According to r²SCAN, Sn solute at the Σ9 (114)[1-10] STGB in fcc Rh (taking the place of rhodium atoms, 3.26 solute atoms per square nanometre) has a shortest Sn–Sn interatomic distance of 2.69 Å, a minimum Sn-Rh distance of 2.76 Å, a Bader charge qB of the Sn impurity of 0.64 e and a solute-induced expansion normal to the boundary (relative to the clean boundary) of 0.17 Å.